Computed values

1. TiTa5Al2C4 (space group P3m1), -2.4% uniaxial strain along [11-20], other dimensions held: LDA mean distance to the nearest neighbour 2.241 Å, shortest distance from Ti to its first shell of neighbours 2.059 Å, longest distance from Ti to its first shell of neighbours 2.075 Å
2. rhombohedral HfVCN (space group R3m, #160): PET-MAD-S 1.6 (machine-learned potential) lowest optical phonon at the zone centre (negative if imaginary) 156.0 cm⁻¹
3. MnCoPtNi (space group Imma), -1% biaxial strain in the (001) plane: PBEsol calculated band gap 0.0 eV
4. Mg2SnGeO6 (space group R3), +0.75% shear strain between [0001] and [11-20]: SevenNet-0 (machine-learned potential) energy relative to the unstrained cell 0.115 meV/atom, shear stress 0.449 GPa
5. rhombohedral LaYCr2O6 (space group R3, #146), at 2.5 GPa: PBE lattice constant a 5.481 Å, lattice constant c 13.18 Å, density 6.217 g/cm³, mean distance to the nearest neighbour 2.039 Å, shortest distance from Y to its first shell of neighbours 2.255 Å, longest distance from Y to its first shell of neighbours 2.462 Å
6. rhombohedral LiV3Fe2O8 (space group R3m, #160): PBE+U volume 11 Å³ per atom
7. rhombohedral LaBiFe2O6 (space group R3, #146), +2% biaxial strain in the (0001) plane: RPBE magnetic moment 0.0 μB per atom
8. orthorhombic Ag3Cu3Sn2 (space group Pmm2, #25): LDA formation energy 0.0 eV per atom